Calculated properties

We ran MACE-MPA-0 (machine-learned potential) on SnNi<sub>2</sub>Se<sub>3</sub> (0001) (space group P-3m1, no. 164) (5.1 Å thick film) and found that its surface energy is 0.24 J/m².
We ran DFT (r2SCAN) on the (0001) surface of hcp Hf (space group P63/mmc) (12.5 Å film) and found that its surface energy is 1.96 J/m².
When the (11-20) surface of CdZn3Se2Te2 (space group R3m) (10.5 Å film) is calculated with PET-OMat-S (machine-learned potential), the surface energy is 0.23 J/m².
We ran r²SCAN+SOC on BaAg<sub>2</sub>Al<sub>2</sub> (100) (space group P4/nmm, no. 129) (4.6 Å thick film) (remark: doubtful: it includes the strain energy of another functional's geometry) and found that its surface energy is 0.75 J/m².
We ran MACE-MPA-0 (machine-learned potential) on the (100) surface of Mn3Pd7 (space group C2/m) (6.8 Å film) (remark: not the ground state) and found that its surface energy is 1.46 J/m².
We ran MACE-MPA-0 (machine-learned potential) on LaYO<sub>2</sub>Te (100) (space group I4mm, no. 107) (8.0 Å thick film) and found that its surface energy is 0.75 J/m².
We ran r²SCAN-L on the (100) surface of CoNiInSb (space group P21) (14.6 Å film) (remark: doubtful: it includes the strain energy of another functional's geometry) and found that its surface energy is 0.43 J/m².
When the (10-10) surface of NiCu2Zn3 (space group P-3m1) (3.5 Å film) is calculated with hybrid DFT (HSE06) (remark: doubtful: it includes the strain energy of another functional's geometry), the surface energy is 1.33 J/m².
When MnCo<sub>4</sub> (110) (space group I4/m, no. 87) (7.7 Å thick film) is calculated with BEEF-vdW (remark: doubtful: it includes the strain energy of another functional's geometry), the surface energy is 2.41 J/m².
When Co<sub>2</sub>Pd<sub>2</sub>Ni (110) (space group I4mm, no. 107) (3.7 Å thick film) is calculated with MACE-MPA-0 (machine-learned potential), the surface energy is 1.86 J/m².
When HfPt<sub>8</sub> (100) (space group I4/mmm, no. 139) (8.4 Å thick film) is calculated with PET-MAD-S 1.6 (machine-learned potential), the surface energy is 2.23 J/m².
We ran HISS+SOC on PtB (11-20) (space group P-3m1, no. 164) (6.1 Å thick film) (remark: doubtful: it includes the strain energy of another functional's geometry) and found that its surface energy is 2.01 J/m².